Computed values

Formula & Case & Method & Remark & Result \\
\hline
amorphous TiO₂ with 4.1 OH/nm² & MoOCl4 adsorbed, 1.46 nm² cell & transition-state theory on HSE06-D3(BJ)//r2SCAN+rVV10 & not checked against measurements; one patch of a glass that a learned potential made & Arrhenius activation energy of molecular desorption at 250 °C 1.23 eV; log10 k_des (k_des in s⁻¹) for desorption of the intact molecule at 150 °C 3.2; log10 k_des (k_des in s⁻¹) for desorption of the intact molecule at 250 °C 6.0; log10 k_des (k_des in s⁻¹) for desorption of the intact molecule at 350 °C 7.9; log10 k_des (k_des in s⁻¹) for desorption of the intact molecule at 450 °C 9.2 \\
one Zn adatom on free-standing monolayer 1H-MoS₂ with a 21.8° pentagon/heptagon tilt grain boundary (S-S bonded) & - & rev-vdW-DF2 on r2SCAN+rVV10 geometries & not checked against measurements; the saddle is unconfirmed; a trap on the path costs more to leave & energy barrier for passing through the monolayer from the landing site 0.50 eV \\
the reaction Mo(cyclo[C(CHCH3)CHCHCHCHCH])* → Mo* + cyclo[C(CHCH3)CHCHCHCHCH]* on Mo(111) & - & harmonic transition-state theory on optB88-vdW//rev-vdW-DF2 & the same calculation in rev-vdW-DF2 missed its lab check on barriers; a much lower path may exist; an earlier saddle may be higher; no saddle, and the path may rise further & log₁₀ of the forward rate constant k_f (s⁻¹) at 200 °C 0.4; log₁₀ of the forward rate constant k_f (s⁻¹) at 300 °C 2.5; log₁₀ of the forward rate constant k_f (s⁻¹) at 400 °C 4.0; log10 of the site-normalized backward rate constant in s⁻¹ at unit coverages, 300 °C 5.0 \\
amorphous HfF4 & reaction Hf* + 4 F* + HCOOH(g) → Hf vacancy + HfF3(HCOO)(g) + HF(g) at a top Hf atom (originally bonded to 6 F), 1.39 nm² cell & ωB97M-V//r2SCAN+rVV10 & r2SCAN+rVV10 missed its lab check on which materials etch; one site of one small amorphous model & ΔE_rxn per atom removed (overall reaction) 3.21 eV \\